DFT results

| formula | symmetry | method | remark | result |
|---|---|---|---|---|
| Sr4BiMoH4 (strontium bismuth molybdenum hydride) | Cmmm, #65 | optB88-vdW | doubtful: it includes the strain energy of another functional's geometry | mixing energy relative to Sr2BiH2 and Sr2MoH2 in the I4/mmm structure -27.93 meV/atom |
| magnesium germanide (Mg2Ge) | P-62m, #189 | r2SCAN meta-GGA | - | density of electronic states g(E) within roughly 0.2 eV on either side of the Fermi level 0.179 states/eV per atom; relative energy E_rel (reference: Fm-3m structure) 101.0 meV/atom |